α-cristobalite SiO<sub>2</sub>(101) with a single-silanol density of 4.9 nm⁻², reaction O-Zr(MeCp)2(OMe)* + NH3 → O-Zr(MeCp)2(NH2)* + MeOH (co-reactant's ligand exchange; following O-H* + Zr(MeCp)2Me(OMe) → O-Zr(MeCp)2(OMe)* + CH4; the grafted Zr is bonded to one O of the surface), periodic cell with a 1.63 nm² cross section; transition-state theory on rev-vdW-DF2//r2SCAN+rVV10 (remark: r2SCAN+rVV10 missed its lab check on barriers; the products lie above the transition state); log_10 k(300 °C) for barrier crossing by the adsorbed reactant (k in s⁻¹) 6.5; log_10 k(400 °C) for barrier crossing by the adsorbed reactant (k in s⁻¹) 7.4